First-principles data

According to r²SCAN+U, the (101̄0) trigonal Ga₅La₃MnO₁₄ surface (P321, trigonal) (outermost layer O, subsurface La) has a surface relaxation Δz of the outer O atoms (relative to the slab center, outward positive) of -0.18 angstrom.
At the DFT (r2SCAN) level, the (001) orthorhombic Ge₇Sc₃ surface (Cmmm, orthorhombic) (outermost layer Sc₂Ge₃, subsurface ScGe₄ and, on the other side, outermost layer ScGe₄, subsurface Sc₂Ge₃) shows a mean surface energy γ of 1.08 J/m^2 and a mean tensile surface stress τ (in-plane average) of 1.3 N/m.
At the DFT (r2SCAN) level, the (010) orthorhombic Ni₃S₈Ta₂ surface (Pbam, orthorhombic) (outermost layer S, subsurface Ni and S) shows a direction-averaged surface stress (tensile positive) of 0.2 N/m.
At the r²SCAN+rVV10 with HSE06 band edges level, a substitutional F impurity at the O site in shcherbinaite (vanadia) (crystallographic site 4e, x/a = 0.25, y/b = 0.1, z/c = 0.49) shows a (+1/0) donor level above the valence band of 2.41 eV and a (+1/0) donor level below the conduction band of 0.86 eV.
According to r²SCAN+rVV10, the (0001) rhombohedral thallium bismuth telluride surface (R3̄m, rhombohedral) (outermost layer half a layer of Tl, subsurface Te) has a surface relaxation Δz of the outer Tl atoms (relative to the slab center, outward positive) of -0.30 angstrom.
At the DFT (r2SCAN) level, the (100) G-phase Fe₁₆Si₇Ta₆ surface (Fm3̄m, cubic) (outermost layer 4 Fe, subsurface 4 Fe and Ta) shows a work function φ of 4.2 eV.
At the r²SCAN with HSE06 band edges level, a substitutional Cl impurity at the O site in trigonal I₆Li₂O₁₈Pt (P3, trigonal) (3d (0.22, 0.12, 0.22), μi fixed by equilibrium with the decomposition products) (remark: further charges may be stable) shows a formation energy at the VBM for charge state +1 of 0.38 eV.
At the r²SCAN+rVV10 with HSE06 band edges level, a vacancy on the La sublattice in hexagonal CuLa₃Se₇Si (P6₃, hexagonal) (in the growth regime where the defect forms most readily) (remark: further charges may be stable) shows a ΔHf (EF = E_VBM + Eg/2) of 1.22 eV.